{"compound": "tetragonal Zn₄ScLa₃", "space_group": "P4/mmm, No. 123", "method": "TM", "density of electronic states g(E) within roughly 0.4 eV on either side of the Fermi level [states/eV per atom]": 0.980}
{"compound": "hexagonal Ru₅W(101̄0)", "space_group": "P6̄2m, No. 189", "system": "d_slab = 12.2 Å", "method": "TM", "WF [eV]": 4.5}
{"compound": "monoclinic ordered Hf₀.₂₅Zr₀.₅Ti₀.₂₅SO", "space_group": "C2, No. 5", "method": "DFT-PBEsol", "harmonic average of the effective mass of holes over crystal directions [m0]": 0.329}
{"compound": "tetragonal Au₆CaSi₂", "space_group": "P4/mmm, No. 123", "system": "Cu substitutional on Au (Cu_{Au}) (14-fold site), 1/24 substitution", "method": "DFT-HSE06", "remark": "doubtful", "substitution energy E_sub [eV]": 0.0}
{"compound": "trigonal Pd₂ZrBaSb₂(101̄0)", "space_group": "P3̄m1, No. 164", "system": "d_slab = 11.8 Å", "method": "DFT-HSE06", "remark": "doubtful: it includes the strain energy of another functional's geometry", "surface energy per unit area [J/m^2]": 1.0}
{"compound": "trigonal FeBaTeO₆(112̄0)", "space_group": "P312, No. 149", "system": "d_slab = 5.1 Å", "method": "DFT-r2SCAN", "remark": "doubtful", "magnetization M [μB/atom]": 0.4}
{"compound": "orthorhombic AuZnRbTe₂", "space_group": "Cmme, No. 67", "method": "DFT-PBEsol", "formation energy [eV per atom]": -0.5}
{"compound": "MoPt2Si3", "space_group": "Pmc21", "system": "Ni substituting for Pt (10-fold site), 1 in 8", "method": "DFT-HSE06", "density of electronic states g(E) within roughly 0.4 eV on either side of the Fermi level [states/eV per atom]": 0.166}
{"compound": "cubic Laves phase LaAl2", "space_group": "Fd-3m", "system": "neutral N interstitial, 24-atom cell", "method": "DFT (LDA)", "density of electronic states g(E) within roughly 0.4 eV on either side of the Fermi level [states/eV per atom]": 0.556}
{"compound": "SnGe3S4Se4", "space_group": "P222", "method": "DFT (LDA)", "formation energy [eV per atom]": -0.3}
{"compound": "monoclinic Ni₇Rh₃(110)", "space_group": "C2/m, No. 12", "system": "d_slab = 13.8 Å", "method": "DFT-r2SCAN", "remark": "doubtful", "WF [eV]": 4.7}
{"compound": "orthorhombic W₃TaSe₈", "space_group": "Imm2, No. 44", "system": "Br substitutional on Se (Br_{Se}) (site 4 of 4), 1/16 substitution", "method": "r²SCAN+D3(BJ)", "a [angstrom]": 3.334, "b [angstrom]": 26.01, "lattice parameter c [angstrom]": 5.773, "⟨d⟩ from the doped site to its 3 NNs [angstrom]": 2.612, "atomic volume change ΔΩ/Ω0 [%]": 0.064}
{"compound": "tetragonal AlZnY₂", "space_group": "P4/mmm, No. 123", "method": "DFT-PBEsol", "volume [A^3/atom]": 22}
{"compound": "rhombohedral TiTa₆C₇", "space_group": "R3̄m, No. 166", "system": "Mo substitutional on Ta (Mo_{Ta}) (site 3 of 3), dopant: Mo, 5.56%", "method": "MS-B86bl", "density of electronic states g(E) within roughly 0.4 eV on either side of the Fermi level [states/eV per atom]": 0.311}
{"compound": "monoclinic KHClI", "space_group": "Pm, No. 6", "system": "neutral Cl vacancy (V_{Cl}), 32-atom host supercell", "method": "CAM-B3LYP", "calculated widest DOS gap near the Fermi level EF [eV]": 5.771, "calculated energy gap between occupied and unoccupied states [eV]": 5.771, "net spin magnetization integrated over the cell [Bohr magnetons]": 1, "maximum local spin moment [Bohr magnetons]": 0.314}
{"compound": "Si3Ge2Sn", "space_group": "I-4m2", "system": "(100) surface, 4.0 Å film, hydrogen-capped", "method": "DFT-HSE06", "calculated Eg (direct) [eV]": 2.011, "surface energy γ relative to the bulk crystal and gas-phase H₂ [J/m^2]": 0.191}
{"compound": "tetragonal Al₅CoIr₄", "space_group": "P4/mmm, No. 123", "method": "PET-OMat-S (machine-learned potential)", "lowest q = 0 optical phonon frequency ν_opt (minus sign if imaginary) [cm⁻¹]": 63.14}
{"compound": "tetragonal ruthenium monoboride (RuB)", "space_group": "I4₁md, No. 109", "system": "(110) facet, d_slab = 5.0 Å", "method": "optPBE-vdW", "remark": "doubtful: it includes the strain energy of another functional's geometry", "surface energy per unit area [J/m^2]": 3.1}
{"compound": "ZrAgAl", "space_group": "P63/mmc", "system": "(11-20) surface, 9.1 Å film", "method": "DFT-PBEsol", "surface energy per unit area [J/m^2]": 1.7}
{"compound": "ordered W₀.₅Mo₀.₅", "system": "thin film exposing the (100) face, ~8 Å thick, outermost Mo replaced by Ru", "method": "DFT-PBEsol", "mean nearest-neighbour distance [angstrom]": 2.610, "thickness between the outermost atoms [angstrom]": 5.942, "separation between a replacement atom and the closest atom in the rest of the thin film [angstrom]": 2.575}
{"compound": "tetragonal Pt₂Th(001)", "space_group": "I4/mmm, No. 139", "system": "d_slab = 21.5 Å", "method": "DFT-PBEsol", "surface energy per unit area [J/m^2]": 1.2}
{"compound": "rhombohedral CuScOS(112̄0)", "space_group": "R3̄m, No. 166", "system": "d_slab = 5.4 Å", "method": "HISS", "calculated Eg [eV]": 2.4}
{"compound": "orthorhombic ordered Mg₀.₈₇₅Zn₀.₁₂₅Se₀.₁₂₅Te₀.₈₇₅", "space_group": "Pmm2, No. 25", "method": "DFT-HSE06", "average nearest-neighbor distance around Zn (CN = 4) [angstrom]": 2.702}
{"compound": "monoclinic BiSb₂GaTe₆", "space_group": "Cm, No. 8", "system": "2D slab, N = 2 layers", "method": "HSE03", "calculated Eg [eV]": 0.7}